DFT results

Crystal  Symmetry  Functional  Result
NaHg2TaF8 (sodium mercury tantalum fluoride)  P-31c, No. 163  DFT-HSE06  magnetic moment 0.00 μB per atom
KCd2  Imma  anisotropic Eliashberg theory in PBEsol  superconducting temperature by anisotropic Eliashberg theory 0.3 K